Crystal & Space group & System & Functional & ΔH$_{f}$ [eV atom⁻¹] \\
\hline
CdZn(OH)4 & Cc & - & r²SCAN+D4 & -1.2 \\
Sn$_{2}$AuCu & P$\bar{3}$m1 & - & r2SCAN meta-GGA & -0.1 \\
Li2PuO3 & Cmmm & - & r2SCAN meta-GGA & -2.7 \\
Li$_{10}$Si$_{2}$As & P$\bar{6}$m2 & - & DFT (PBE) & -0.3 \\
antiperovskite CdNi$_{3}$N & - & - & r²SCAN+rVV10 & -0.1 \\
TaTiB$_{4}$ & Immm & - & r2SCAN meta-GGA & -0.9 \\
PtZr$_{4}$Si$_{2}$ & Cmmm & - & r2SCAN meta-GGA & -0.8 \\
TaBeB & Pnma & - & DFT (PBE) & -0.5 \\
RhBaSb & P2$_{1}$3 & - & r2SCAN meta-GGA & -0.9 \\
FeY$_{2}$ & I4/mcm & - & DFT (PBE) & 0.1 \\
LiNbB3H & Imma & no spin & r2SCAN meta-GGA & -0.6 \\
cubic Laves phase Co$_{2}$Lu & Fd$\bar{3}$m & - & r2SCAN meta-GGA & -0.2 \\